Simulation summary

When Sc₂CF₂ [P3̄m1, No. 164] is calculated with DD-RSH-CAM, the computed band gap is 2.3 eV.
We ran DFT-LDA on TiPO₄ [Cmcm, No. 63] and found that its computed band gap is 0.0 eV.